DFT results

Formula; Space group; Theory; Formation enthalpy [eV per atom]
NiMnYGe2; I-4m2; DFT (r2SCAN); -0.65
Cs5S2F; C2/c; r2SCAN+rVV10; -1.68
GaCuRh2Y4; P4/mmm; DFT (r2SCAN); -0.63
Zn3BaSb3; P6_3/m; r2SCAN+rVV10; -0.39
Pt7ScY2P3; I-4m2; DFT (r2SCAN); -1.23
Al5Zr3; Pmmm; DFT (r2SCAN); -0.52
AlPtMg2Ba; P4/mmm; DFT (r2SCAN); -0.56
Pu2Tl3O7; Cmmm; r2SCAN+rVV10; -2.06
C11H13N3O8; P-1; r2SCAN+rVV10; -0.54
GaAg2SbTe4; Fmm2; r2SCAN+rVV10; -0.11
ordered Mn2In2Se2.5S2.5; Cm; r2SCAN+rVV10; -0.83
CuAgBaBr5; C2/c; r2SCAN+U+rVV10; -1.18
Ca3Ag3Ga8; Immm; DFT (r2SCAN); -0.43
Ga3Ti5S; P6_3/mcm; DFT (r2SCAN); -0.76
BiSn2In2; P-3m1; r2SCAN+rVV10; 0.12
InNi2Tb2; P4/mbm; DFT (r2SCAN); -0.53
ErKO2; R-3m; DFT (r2SCAN); -3.08
GaSr2; C2/m; DFT (r2SCAN); -0.29
SnPt3Ba2O12; Cm; DFT (r2SCAN); -1.28
KHSi2O5; Pnma; DFT (r2SCAN); -2.58
OsCs4O6; R-3c; DFT (r2SCAN); -1.54
Ga4CuFeMg2; Amm2; DFT (r2SCAN); -0.10
ZnNb6Ta; Pm-3; DFT (r2SCAN); -0.01
Hf3C2P; P6_3/mmc; DFT (r2SCAN); -1.20